First-principles data

| Formula | Space group | Method | Shear elastic modulus [GPa] | Elastic modulus (E) [GPa] |
|---|---|---|---|---|
| barium digermanate | Cmce, No. 64 | r2SCAN+rVV10 | 67 | 171 |
| Bi1 Eu1 O6 Sr2 | P21/c, No. 14 | r2SCAN meta-GGA | 59 | 152 |
| B2 Co2 Ta1 | C2/m, No. 12 | r2SCAN meta-GGA | 157 | 394 |
| TbMnO4 | I41/amd | r2SCAN+U | 51 | 137 |
| Fe1 Mn1 Pd6 | P4/mmm, No. 123 | r2SCAN meta-GGA | 67 | 177 |
| B2 C2 Sr1 | I4/mcm, No. 140 | r2SCAN meta-GGA | 98 | 237 |
| Zr3As2 | Pnma | r2SCAN meta-GGA | 67 | 172 |
| Cr3Si-type Mo3Pt | - | r2SCAN meta-GGA | 90 | 244 |
| C3 N2 Ti8 | R-3m, No. 166 | r2SCAN meta-GGA | 110 | 276 |
| CaMgSi | P4/nmm | r2SCAN meta-GGA | 40 | 96 |
| cadmium diarsenide | I4122, No. 98 | r2SCAN+rVV10 | 22 | 57 |
| sodium iron trifluoride | Cmcm, No. 63 | r2SCAN+U | 27 | 72 |
| Ge1 N3 P1 | Cc, No. 9 | r2SCAN meta-GGA | 93 | 221 |
| LaIrO3 | Pnma | r2SCAN meta-GGA | 55 | 150 |
| Ce1 Ge5 Ru1 | I4/mcm, No. 140 | r2SCAN meta-GGA | 70 | 168 |
| Ca2HgAs2 | Cmc21 | r2SCAN+rVV10 | 28 | 70 |